## ZnSiN2 (R3m), at 20 GPa
rev-vdW-DF2 results
calculated band-gap energy: 0.97 eV